DFT results

formula; space group; system; theory; remark; result
rhombohedral PtNiTe2; R3m; (0001) surface, sites: 1; RPA, on RPBE's structures; -; "ΔE_O* (RPA) 2.26 eV; OH adsorption energy (RPA) 0.98 eV; RPA relative adsorption energy Ead(O) − Ead(OH) 1.28 eV"
PdBi3; R-3m; (0001) surface, sites: 1; RPA, on RPBE's structures; -; ΔE_O* (RPA) 1.79 eV
Pd3Bi2Te2; P3m1; (0001) surface, sites: 1; RPA, on RPBE's structures; -; ΔE_O* (RPA) 1.28 eV
CsCl-type InRh; -; (110) surface, sites: 1; RPA, on RPBE's structures; -; "ΔE_O* (RPA) 0.97 eV; OH adsorption energy (RPA) 0.06 eV; RPA relative adsorption energy Ead(O) − Ead(OH) 0.90 eV"
trigonal Ag2CuPt3; P-3m1; (0001) surface, sites: 1; RPA, on RPBE's structures; -; "ΔE_O* (RPA) 1.21 eV; OH adsorption energy (RPA) 0.74 eV; RPA relative adsorption energy Ead(O) − Ead(OH) 0.47 eV"
PdAg2Se; Cmcm; (110) surface, sites: 1; RPA, on RPBE's structures; -; "ΔE_O* (RPA) 2.35 eV; OOH adsorption energy (RPA) 3.93 eV; RPA relative adsorption energy Ead(O) − Ead(OOH) -1.58 eV"
trigonal Bi2Rh; P31m; (0001) surface, sites: 1; RPA, on RPBE's structures; -; "ΔE_O* (RPA) 1.49 eV; OH adsorption energy (RPA) 0.65 eV; RPA relative adsorption energy Ead(O) − Ead(OH) 0.84 eV"
tetragonal Hg2CuPd2; I4/mmm; (001) surface, sites: 1; RPA, on RPBE's structures; relaxed again to a volume 9% larger than its try's; "ΔE_O* (RPA) 2.17 eV; OOH adsorption energy (RPA) 3.75 eV; RPA relative adsorption energy Ead(O) − Ead(OOH) -1.58 eV"
hexagonal HgPd3; P63/mmc; (0001) surface, sites: 1; RPA, on RPBE's structures; -; "ΔE_O* (RPA) 1.36 eV; OH adsorption energy (RPA) 0.56 eV; RPA relative adsorption energy Ead(O) − Ead(OH) 0.80 eV"